DFT results

- Zr single atom + V_Se(top) in free-standing InSe monolayer: r2SCAN+rVV10 (remark: not checked against measurements; leaving the opening costs more) energy barrier for passing through the monolayer from its lowest-energy site 1.74 eV
- one Sc adatom on free-standing monolayer h-BN with a four-atom hole (one N and its three neighbours) whose 6 rim atoms each carry one H: rev-vdW-DF2 on r2SCAN+rVV10 geometries (remark: not checked against measurements; a lower state that displaces an atom of the sheet isn't counted) energy barrier for passing through the monolayer from its lowest-energy site 0.75 eV
- Mg/1H-WSe2 free-standing monolayer with a four-Se vacancy cluster made of two adjacent empty columns (one Mg atom): rev-vdW-DF2 on r2SCAN+rVV10 geometries (remark: not checked against measurements; leaving the opening costs more) energy barrier for passing through the monolayer from its lowest-energy site 1.74 eV
- lone tin adatom on suspended monolayer 1H-WSe2 with one W and three of its coordinating Se atoms missing, cut from the upper surface: RPBE on r2SCAN+rVV10 geometries (remark: not checked against measurements; assumes that the spin changes freely; leaving the opening costs more) energy barrier for passing through the monolayer from its lowest-energy site 0.80 eV
- Zr single atom on defective free-standing 1H-MoTe2 monolayer with one missing Mo atom: HSE06+rVV10 on r2SCAN+rVV10 geometries (remark: not checked against measurements; leaving the opening costs more) energy barrier for passing through the monolayer from its lowest-energy site 6.56 eV
- one Hf atom on a substrate-free 1T-TiS2 single layer with an isolated S vacancy in the upper atomic plane of S: RPBE on r2SCAN+rVV10 geometries (remark: not checked against measurements; the atom pulls one of the sheet's from its place) energy barrier for passing through the monolayer from its lowest-energy site 1.23 eV
- lone W atom on a substrate-free pristine 1T-PtSe2 single layer: RPBE on r2SCAN+rVV10 geometries (remark: not checked against measurements; at its deepest site the atom has taken the place of one Pt, which it pushed off) energy barrier for passing through the monolayer from its lowest-energy site 1.01 eV
- one Zn atom on free-standing monolayer 1T-HfS2 with two S vacancies, one in each face and as close as they can be: HSE06+rVV10 on r2SCAN+rVV10 geometries (remark: not checked against measurements) energy barrier for passing through the monolayer from its lowest-energy site 1.12 eV
- single Ti adatom on free-standing pristine monolayer 1H-WSe2 under 2% biaxial tensile strain: HSE06+rVV10 on r2SCAN+rVV10 geometries (remark: not checked against measurements; assumes that the spin changes freely; at its deepest site the atom has taken the place of one W, which it pushed off) energy barrier for passing through the monolayer from its lowest-energy site 2.02 eV
- one N atom on a suspended h-BN monolayer with a V_B whose 3 rim atoms are O-substituted: RPBE-D3(0) on r2SCAN+rVV10 geometries (remark: r2SCAN+rVV10 missed the one such barrier measured; the highest hop lies on one face, not in the crossing; the atom probably desorbs more easily than it passes; the top is a crossing of two spin states, not a saddle; changing places with one of the sheet's atoms may be far easier; a lower state that displaces an atom of the sheet isn't counted; partly strain, at r2SCAN+rVV10's lattice constant) permeation barrier from the most stable adsorption site 1.41 eV
- single Cr adatom on free-standing pristine monolayer 1H-WSe2 under 6% biaxial tensile strain: rev-vdW-DF2 on r2SCAN+rVV10 geometries (remark: not checked against measurements; the top is a crossing of two electronic states) energy barrier for passing through the monolayer from its lowest-energy site 1.50 eV